| compound | system | method | remark | core-level C 1s binding-energy shift (relative to C bonded to H, 2 C and Ru in gaseous Ru(EtCp)2, 1.43, 1.43 and 2.18 Å from its heavy neighbours) [eV] |
|---|---|---|---|---|
| fluorinated (001)-oriented m-HfO2 slab with 7.6 bridge-bonded F atoms per nm² | C atom (bonded to H, 2 C and Ru, and to Hf of the surface) of intact adsorbed Ru(EtCp)2, coverage 0.95 per nm² | HSE06 ΔSCF on r2SCAN+rVV10 geometries | not checked against measurements; one of several forms of this termination; the surface is metastable, as it has a lower form | -0.09 |